| formula | space group | case | method | remark | formation energy E_f [eV] |
|---|---|---|---|---|---|
| tetragonal RuCuAl4 | P4/mmm | neutral Ru on the Cu site, 24-atom supercell, referenced to the pure elements | PET-OMAD-S (machine-learned potential) | - | -1.62 |
| TlBiSeTe | R3m | neutral Te-on-Tl antisite, 28-atom cell, from the pure elements | LDA | - | 1.55 |
| orthorhombic NiSi | Pmmn | neutral Si-site vacancy, 32-site supercell, μ_Ni at the Ni-rich limit | RPBE | doubtful: it includes the strain energy of another functional's geometry | 0.06 |
| GeSb2Se2Te2 | - | neutral Te-on-Se antisite (3-fold site) in a sheet, 28-atom cell, from the pure elements | MACE-MPA-0+D3(BJ) (machine-learned potential) | - | 0.24 |
| monoclinic ordered HfS0.5Se0.5Te | Cm | neutral Se-site vacancy, 36-atom supercell, referenced to the pure elements | LDA | doubtful: it includes the strain energy of another functional's geometry | 3.14 |
| hexagonal TaMoS4 | P-6m2 | neutral Ta-site vacancy, 24-atom supercell, referenced to the pure elements | SevenNet-l3i5 (machine-learned potential) | doubtful: it includes the strain energy of another functional's geometry | 4.92 |
| triclinic GaAlO3 | P1 | neutral Ga on the Al site (6-fold site), 30-atom supercell, referenced to the pure elements | GGA-PBE | - | 2.97 |
| trigonal Ge2Si | P3m1 | neutral Si on the Ge site (next to 3 Ge and 1 Si), Ge-rich limit, 24-atom supercell under +4.5% (0001) biaxial strain ({111} of the parent cubic lattice) | GGA-PBE | doubtful: it includes the strain energy of another functional's geometry | -0.11 |
| MgCdS2 | R-3m | neutral S vacancy, 28-atom cell, from the pure elements | LDA | doubtful: it includes the strain energy of another functional's geometry | 3.11 |
| monoclinic ScGa2Al3N6 | Cm | neutral N-site vacancy (site 3 of 6), 36-atom supercell, referenced to the pure elements | RPBE | doubtful: it includes the strain energy of another functional's geometry | 4.86 |
| tetragonal Fe2CoAl | P4/mmm | neutral Co-site vacancy, 32-atom supercell, referenced to the pure elements | GGA-PBE | - | 1.56 |
| rhombohedral Al7P3As2Sb2 | R3m | neutral As-site vacancy (site 2 of 2), 56-atom supercell, referenced to the pure elements | optB88-vdW | doubtful: it includes the strain energy of another functional's geometry | 3.41 |
| monoclinic TiNbAl6 | C2/m | neutral Al-site vacancy (next to 8 Al, 3 Nb and 1 Ti), 24-atom supercell, referenced to the pure elements | SCAN | doubtful: it includes the strain energy of another functional's geometry | 2.94 |
| Sc2Se2Te | - | neutral Te vacancy in a sheet, 35-atom cell, from the pure elements | GGA-PBE | - | 2.42 |
| rhombohedral ordered Hf0.75Ti0.25C | R-3m | neutral Hf-site vacancy (site 2 of 2), 32-atom supercell, referenced to the pure elements | LDA | - | 10.13 |
| monoclinic ordered Sn0.2Ge0.8S0.2Te0.8 | Cm | neutral Ge on the Te site (site 1 of 4), 30-atom supercell, referenced to the pure elements | r²SCAN | doubtful: it includes the strain energy of another functional's geometry | 1.81 |
| rhombohedral CsCd4As3 | R-3m | neutral As-site vacancy (4-fold site), 32-atom supercell, referenced to the pure elements | GGA-PBEsol | - | 1.33 |
| ScGaAl2N4 | Cm | neutral Sc interstitial, 32-atom cell, from the pure elements | SCAN | doubtful: it includes the strain energy of another functional's geometry | 4.29 |
| phoenicochroite (CrPb2O5) | - | neutral interstitial H, 32-atom supercell, referenced to the pure elements | GGA-PBEsol | doubtful: it relaxed to a cell whose proportions differ from the given one's by over 8% | 0.25 |
| AlB2-type MgB2 | P6/mmm | neutral B-site vacancy, 24-site supercell, μ_B at the B-rich limit | LDA | - | 1.93 |
| orthorhombic Fe2PtNi | Cmmm | neutral Pt-site vacancy, 32-atom supercell, referenced to the pure elements | r²SCAN | - | 2.55 |
| Al4P2AsSb | P1 | neutral Al interstitial, 32-atom cell, from the pure elements | MACE-MPA-0 (machine-learned potential) | - | 1.77 |
| Ga4Al2P5N | C2 | neutral Ga interstitial, 36-atom cell, from the pure elements | AM05 | doubtful: it includes the strain energy of another functional's geometry | 2.87 |
| monoclinic InGa5P6 | Cm | neutral In on the P site (site 1 of 4), 36-atom supercell, referenced to the pure elements | GGA-PBEsol | - | 3.13 |